Calculated properties

formula & space group & method & NN Zn–O separation [Å] & NN Gd–O separation [Å] & NN Ba–O separation [Å] \\
\hline
tetragonal Ba$_5$Gd$_8$Zn$_4$O$_{21}$ & I4/m, #87 & r2SCAN meta-GGA & 1.98 & 2.32 & 2.66 \\